| Formula | Symmetry | System | Theory | Remark | Result |
|---|---|---|---|---|---|
| In4Ni4BiSb3 | P-43m | - | DFT-PBEsol | - | density of electronic states g(E) within roughly 0.4 eV on either side of the Fermi level 0.428 states/eV per atom; highest zone-center phonon frequency of the computed cell 186.6 cm⁻¹; energy relative to the composition-weighted average of InNiSb and InNiBi in their F-43m forms 1.581 meV atom⁻¹ |
| NbRu₄Ta₃ | Imm2 | - | DFT (r2SCAN) | - | density of electronic states g(E) within roughly 0.4 eV on either side of the Fermi level 0.807 states/eV per atom; highest zone-center phonon frequency of the computed cell 236.8 cm⁻¹; energy relative to the composition-weighted average of TaRu and NbRu in their Cmmm forms 0.337 meV atom⁻¹ |
| Pt5Ga | P2/m | - | rSCAN | - | density of electronic states g(E) within roughly 0.4 eV on either side of the Fermi level 0.769 states/eV per atom |
| Ag₃La₂Pt₄Zn | C222 | - | hybrid DFT (HSE06) | - | density of electronic states g(E) within roughly 0.4 eV on either side of the Fermi level 0.311 states/eV per atom; highest zone-center phonon frequency of the computed cell 179.5 cm⁻¹; energy relative to the composition-weighted average of LaPt₂Zn₂ and LaPt₂Ag₂ in their I4/mmm forms 1.713 meV atom⁻¹ |
| AgPd₄ | C2/m | - | r2SCAN+rVV10 | - | density of electronic states g(E) within roughly 0.4 eV on either side of the Fermi level 1.386 states/eV per atom |
| La₅O₁₂Ta₂ | C2/m | - | HISS+SOC | doubtful: a missing or small moment may come from starting with too little spin, or none | density of electronic states g(E) within roughly 0.4 eV on either side of the Fermi level 0.074 states/eV per atom |
| Sb₄Sc₇Zr | I-42m | - | BLYP | - | density of electronic states g(E) within roughly 0.4 eV on either side of the Fermi level 0.884 states/eV per atom |
| PtRu | Pmma | - | DFT (LDA) | - | density of electronic states g(E) within roughly 0.4 eV on either side of the Fermi level 1.489 states/eV per atom |
| TiPt6Si4 | P-6m2 | - | DFT (r2SCAN) | - | density of electronic states g(E) within roughly 0.4 eV on either side of the Fermi level 0.432 states/eV per atom |
| Au₅Cr | Cmmm | - | r2SCAN-L | - | density of electronic states g(E) within roughly 0.4 eV on either side of the Fermi level 0.349 states/eV per atom; highest spin moment of any atom 3.807 Bohr magnetons |
| Cu4Ni2Sn3Sb3 | R32 | - | hybrid DFT (HSE06) | - | density of electronic states g(E) within roughly 0.4 eV on either side of the Fermi level 0.328 states/eV per atom; Voigt–Reuss–Hill shear modulus 34.42 GPa; E_VRH 92.13 GPa; highest zone-center phonon frequency of the computed cell 239.8 cm⁻¹; energy relative to the composition-weighted average of Ni₂SnSb and Cu₂SnSb in their P-6m2 forms 6.650 meV atom⁻¹; Poisson's ratio (Voigt–Reuss–Hill average) 0.338 |
| Al₃Mg₂Ni | P6₃/mmc | - | optB86b-vdW | - | density of electronic states g(E) within roughly 0.4 eV on either side of the Fermi level 0.333 states/eV per atom |
| CdIn₃Mg₂Sc₆ | C2/m | - | LAK | - | density of electronic states g(E) within roughly 0.4 eV on either side of the Fermi level 0.752 states/eV per atom |
| LiMnNaScSe₄ | P2/m | - | DFT (r2SCAN) | - | density of electronic states g(E) within roughly 0.4 eV on either side of the Fermi level 0.234 states/eV per atom; spin polarisation in the vicinity of the Fermi level 90.93 %; highest zone-center phonon frequency of the computed cell 271.8 cm⁻¹; highest spin moment of any atom 4.141 Bohr magnetons; energy relative to the composition-weighted average of Li₂ScMnSe₄ and Na₂ScMnSe₄ in their P2/m forms 16.57 meV atom⁻¹ |
| FeCN₂ (iron cyanamide) | P-6m2 | - | DFT (LDA) | - | density of electronic states g(E) within roughly 0.4 eV on either side of the Fermi level 0.425 states/eV per atom; highest spin moment of any atom 3.394 Bohr magnetons |
| Al₆Ga₃Hf₂Zr | Fmmm | +0.8% biaxial strain in the (001) plane | r2SCAN+SOC | - | density of electronic states g(E) within roughly 0.4 eV on either side of the Fermi level 0.286 states/eV per atom; ΔE vs. the undeformed cell 2.023 meV atom⁻¹; direction-averaged in-plane stress σ_ip (positive for tension) 2.301 GPa |
| PtAu3Al8 | Pm-3m | - | DFT (r2SCAN) | doubtful | density of electronic states g(E) within roughly 0.4 eV on either side of the Fermi level 0.379 states/eV per atom; energy relative to the composition-weighted average of AuAl₂ and PtAl₂ in their Fm-3m forms 1.888 meV atom⁻¹ |
| O₁₂Ta₂Y₅ | C2/m | - | HLE17 | doubtful: a missing or small moment may come from starting with too little spin, or none | density of electronic states g(E) within roughly 0.4 eV on either side of the Fermi level 0.076 states/eV per atom |
| NiRhPt4Al6 | I4/mmm | - | HISS | - | density of electronic states g(E) within roughly 0.4 eV on either side of the Fermi level 0.265 states/eV per atom |
| C₆MoNbTa₄ | P3m1 | - | rMS-RPBEl | - | density of electronic states g(E) within roughly 0.4 eV on either side of the Fermi level 0.375 states/eV per atom |
| C₂Ge₇Si₅ | R3m | - | r2SCAN+SOC | - | density of electronic states g(E) within roughly 0.4 eV on either side of the Fermi level 0.073 states/eV per atom |
| MnV₂ | I4₁/amd | - | SCAN | doubtful | density of electronic states g(E) within roughly 0.4 eV on either side of the Fermi level 1.017 states/eV per atom; spin polarisation in the vicinity of the Fermi level 3.02 %; highest spin moment of any atom 3.344 Bohr magnetons |
| Hf2Nb2Zn | I4/mmm | - | DFT-PBEsol | - | density of electronic states g(E) within roughly 0.4 eV on either side of the Fermi level 0.959 states/eV per atom; highest zone-center phonon frequency of the computed cell 221.5 cm⁻¹ |
| MnZn₄ | Im-3m | - | hybrid DFT (HSE06) | not the ground state | density of electronic states g(E) within roughly 0.4 eV on either side of the Fermi level 0.443 states/eV per atom; highest zone-center phonon frequency of the computed cell 275.5 cm⁻¹; highest spin moment of any atom 4.052 Bohr magnetons |